| crystal | system | functional | bond length of the Cu–Cu neighbors most stretched under load at 0% applied strain [Å] | largest interstitial hole radius at 0% strain, measured to the nearest atom centre [Å] |
|---|---|---|---|---|
| Te substituting for Cu at the Σ9 (221)[1-10] symmetric tilt grain boundary in fcc Cu | one Te atom per 0.39 nm² of boundary, pulled along its normal at 0 K with the lateral lattice held, 80-site bicrystal 5.1 Å across at its narrowest with boundaries 12 Å apart, strain counted from the clean bicrystal's length | r²SCAN | 2.45 | 2.0 |